Calculated properties

Q: What does DFT-PBEsol give for TiGeSi (Fdd2) (+1% uniaxial strain along [010])?
A: The volume is 15 Å³ per atom.

Task: estimate the DFT (LDA) result for Pb₂ZnS₂Te (No. 107).
Answer: volume 27 Å³ per atom